DFT results

| Formula | Space group | System | Functional | Remark | Result |
|---|---|---|---|---|---|
| tetragonal MnFe2Al3 | P4/mmm | - | r²SCAN+SOC | - | near-Fermi-level density of states (DOS, window half-width ≈ 0.2 eV) 0.831 states/eV per atom; max. atomic spin moment m_s 2.632 μ_B; largest magnitude of the atomic orbital moment μ_L 0.033 μ_B |
| wolframite-type NiMoO4 | - | -1.2% uniaxial strain parallel to [100] | hybrid DFT (HSE06) | not the ground state | net magnetization 0.33 μB per atom |
| Ba3Sc4O9 | R-3 | - | DFT (r2SCAN) | doubtful: two programs disagree under PBEsol | m_h* (harmonic average over directions) 1.249 m_e |
| SrAuSb | P-6m2 | +1.6% uniaxial strain along [11-20], other dimensions held | PBEsol+D3(BJ) | - | near-Fermi-level density of states (DOS, window half-width ≈ 0.2 eV) 0.175 states/eV per atom |